Simulation summary

one-shot HSE06 on r²SCAN+rVV10 orbitals and geometries predicts that a free-standing (101) film of 6 cation layers cut from tetragonal (P42/nmc) HfO2 (indexed on a 3.6 × 3.6 × 5.2 Å cell, bare, doped with 2 Gd for Hf and 1 O vacancy per 45 Å² cell, dopants in the outermost cation layer) (remark: the same calculation in r2SCAN+rVV10 missed its lab check; the doped film is only metastable; the doped film is only metastable with the dopants in the middle) has a dopant segregation energy relative to the middle of the slab (negative = favorable) of -0.725 eV per Gd. r²SCAN+rVV10 gives an unsupported (101) nanosheet comprising 6 cationic layers of t-Hf₀.₅Zr₀.₅O₂ (P42/nmc) (indexed on a 3.6 × 3.6 × 5.2 Å cell, Hf and Zr in alternate planes, bare, doped with 2 Gd for Hf and 1 O vacancy per 45 Å² cell, dopants in the outermost cation layer) (remark: this method missed its lab check; the doped film is only metastable; the doped film is only metastable with the dopants in the middle) a dopant segregation energy relative to the middle of the slab (negative = favorable) of -0.730 eV per Gd. r²SCAN+rVV10 predicts that a free-standing (100) film of 6 cation layers cut from polar orthorhombic (Pca21) ZrO2 (polar axis c, 1×2 cell, bare, doped with 2 Gd for Zr and 1 O vacancy per 51 Å² cell, dopants in the second cation layer) (remark: this method missed its lab check; the doped film is only metastable; the doped film is only metastable with the dopants in the middle) has a dopant segregation energy relative to the middle of the slab (negative = favorable) of -0.149 eV per Gd.